Simulation summary

r2SCAN+rVV10 run on CrTe3 (chromium tritelluride) [P21/c] finished: layer electron affinity = 4.71 eV, layer net moment = 3 μB per formula unit, layer thickness between outermost nuclei = 4.22 Å, layer spacing in the crystal = 7.00 Å, shortest contact between layers = 3.94 Å
r2SCAN+rVV10 run on PbI2 (lead iodide) [P63mc] finished: layer electron affinity = 3.67 eV, layer thickness between outermost nuclei = 3.77 Å, layer strain when freed = 0.0 %, layer spacing in the crystal = 7.07 Å, shortest contact between layers = 4.23 Å
r2SCAN+rVV10 run on CeK2I6 [R-3] finished: layer electron affinity = 5.67 eV, layer thickness between outermost nuclei = 3.50 Å, layer strain when freed = -0.7 %, layer spacing in the crystal = 6.60 Å, shortest contact between layers = 4.06 Å
r2SCAN+rVV10 run on KS6Br [P-1] finished: layer electron affinity = 3.51 eV, layer thickness between outermost nuclei = 8.69 Å, layer spacing in the crystal = 11.54 Å, shortest contact between layers = 3.54 Å
r2SCAN+rVV10 run on Zn2CaCl6 [C2/m] finished: layer electron affinity = 3.14 eV, layer thickness between outermost nuclei = 7.74 Å, layer spacing in the crystal = 9.92 Å, shortest contact between layers = 3.62 Å
r2SCAN+U+rVV10 run on Mn3TiO8 [R-3m] finished: layer electron affinity = 6.35 eV, layer net moment = 9 μB per formula unit, layer thickness between outermost nuclei = 1.91 Å, layer strain when freed = -0.2 %, layer spacing in the crystal = 4.41 Å, shortest contact between layers = 3.00 Å
r2SCAN+rVV10 run on CuPSe3 [C2/m] finished: layer electron affinity = 5.40 eV, layer thickness between outermost nuclei = 3.49 Å, layer spacing in the crystal = 6.69 Å, shortest contact between layers = 3.80 Å
r2SCAN+U+rVV10 run on MoCoTeO6 [P21212] finished: layer electron affinity = 4.73 eV, layer thickness between outermost nuclei = 7.50 Å, layer spacing in the crystal = 8.76 Å, shortest contact between layers = 2.86 Å
r2SCAN+rVV10 run on BiSiTe3 [R-3] finished: layer electron affinity = 3.79 eV, layer thickness between outermost nuclei = 3.99 Å, layer strain when freed = -0.3 %, layer spacing in the crystal = 7.28 Å, shortest contact between layers = 4.09 Å
r2SCAN+rVV10 run on WTe2 (tungsten ditelluride) [P-6m2] finished: layer electron affinity = 3.70 eV, layer thickness between outermost nuclei = 3.60 Å, layer strain when freed = 0.0 %, layer spacing in the crystal = 7.35 Å, shortest contact between layers = 4.06 Å
r2SCAN+rVV10 run on As (arsenic) [R-3m] finished: layer electron affinity = 3.75 eV, layer thickness between outermost nuclei = 1.37 Å, layer strain when freed = -5.4 %, layer spacing in the crystal = 3.58 Å, shortest contact between layers = 3.17 Å
r2SCAN+rVV10 run on MgMoTeO6 (magnesium telluromolybdate) [P21212] finished: layer electron affinity = 4.75 eV, layer thickness between outermost nuclei = 7.55 Å, layer spacing in the crystal = 8.82 Å, shortest contact between layers = 2.83 Å
r2SCAN+rVV10 run on Ta2CuF12 [P-1] finished: layer electron affinity = 6.94 eV, layer net moment = 1 μB per formula unit, layer thickness between outermost nuclei = 7.56 Å, layer spacing in the crystal = 8.36 Å, shortest contact between layers = 2.81 Å
r2SCAN+rVV10 run on Sn3S4 [C2/m] finished: layer electron affinity = 4.36 eV, layer thickness between outermost nuclei = 3.27 Å, layer spacing in the crystal = 5.97 Å, shortest contact between layers = 3.13 Å
r2SCAN+U+rVV10 run on CoI2 [P-3m1] finished: layer electron affinity = 4.21 eV, layer net moment = 3 μB per formula unit, layer thickness between outermost nuclei = 3.14 Å, layer strain when freed = 0.0 %, layer spacing in the crystal = 6.64 Å, shortest contact between layers = 4.21 Å
r2SCAN+rVV10 run on ZrRb2Br8 [C2/m] finished: layer electron affinity = 4.84 eV, layer thickness between outermost nuclei = 3.67 Å, layer spacing in the crystal = 5.49 Å, shortest contact between layers = 3.76 Å
r2SCAN+rVV10 run on NpGeI6 [C2/m] finished: layer electron affinity = 5.42 eV, layer thickness between outermost nuclei = 4.15 Å, layer spacing in the crystal = 6.32 Å, shortest contact between layers = 4.24 Å
r2SCAN+rVV10 run on PbSnBrCl3 [Cmcm] finished: layer electron affinity = 4.13 eV, layer thickness between outermost nuclei = 9.11 Å, layer spacing in the crystal = 8.53 Å, shortest contact between layers = 3.66 Å
r2SCAN+rVV10 run on In2Te5 (diindium pentatelluride) [C2/m] finished: layer electron affinity = 3.87 eV, layer thickness between outermost nuclei = 4.13 Å, layer spacing in the crystal = 6.74 Å, shortest contact between layers = 4.00 Å
r2SCAN+rVV10 run on Be2PbTl2F8 [R-3m] finished: layer electron affinity = 1.26 eV, layer thickness between outermost nuclei = 5.50 Å, layer strain when freed = -0.7 %, layer spacing in the crystal = 7.26 Å, shortest contact between layers = 3.09 Å
r2SCAN+rVV10 run on RuTe2 [C2/m] finished: layer electron affinity = 4.16 eV, layer thickness between outermost nuclei = 3.61 Å, layer spacing in the crystal = 6.37 Å, shortest contact between layers = 3.70 Å
r2SCAN+rVV10 run on PbS2O3 [Pbca] finished: layer electron affinity = 2.42 eV, layer thickness between outermost nuclei = 6.71 Å, layer spacing in the crystal = 8.03 Å, shortest contact between layers = 3.08 Å
r2SCAN+rVV10 run on AuLiI4 [P21/c] finished: layer electron affinity = 5.33 eV, layer thickness between outermost nuclei = 3.58 Å, layer spacing in the crystal = 6.49 Å, shortest contact between layers = 3.81 Å
r2SCAN+rVV10 run on SnTe2Se6 [C2/m] finished: layer electron affinity = 4.93 eV, layer thickness between outermost nuclei = 3.36 Å, layer spacing in the crystal = 6.24 Å, shortest contact between layers = 3.67 Å
r2SCAN+rVV10 run on BiOBr (bismuth oxybromide) [P4/nmm] finished: layer electron affinity = 4.70 eV, layer thickness between outermost nuclei = 5.68 Å, layer strain when freed = -0.5 %, layer spacing in the crystal = 8.16 Å, shortest contact between layers = 3.78 Å
r2SCAN+rVV10 run on C26H26Cu2N8O8 [P-1] finished: layer electron affinity = 3.08 eV, layer thickness between outermost nuclei = 8.37 Å, layer spacing in the crystal = 6.16 Å, shortest contact between layers = 2.16 Å
r2SCAN+rVV10 run on AlYTe3 [Ama2] finished: layer electron affinity = 4.36 eV, layer thickness between outermost nuclei = 8.62 Å, layer spacing in the crystal = 11.92 Å, shortest contact between layers = 3.98 Å
r2SCAN+rVV10 run on ULi2I6 [P-31c] finished: layer electron affinity = 5.15 eV, layer net moment = 2 μB per formula unit, layer thickness between outermost nuclei = 3.48 Å, layer spacing in the crystal = 6.91 Å, shortest contact between layers = 4.22 Å
r2SCAN+rVV10 run on AlBiO3 [R-3] finished: layer electron affinity = 0.66 eV, layer thickness between outermost nuclei = 4.10 Å, layer strain when freed = -0.4 %, layer spacing in the crystal = 6.57 Å, shortest contact between layers = 3.80 Å
r2SCAN+rVV10 run on V2O5 [Cmcm] finished: layer electron affinity = 6.64 eV, layer thickness between outermost nuclei = 4.26 Å, layer spacing in the crystal = 4.87 Å, shortest contact between layers = 2.85 Å
r2SCAN+rVV10 run on GeP (germanium phosphide) [P-3m1] finished: layer electron affinity = 4.52 eV, layer thickness between outermost nuclei = 4.51 Å, layer strain when freed = -3.5 %, layer spacing in the crystal = 6.39 Å, shortest contact between layers = 2.95 Å
r2SCAN+rVV10 run on Al2Te3 [P21/c] finished: layer electron affinity = 3.00 eV, layer thickness between outermost nuclei = 4.33 Å, layer spacing in the crystal = 7.16 Å, shortest contact between layers = 4.10 Å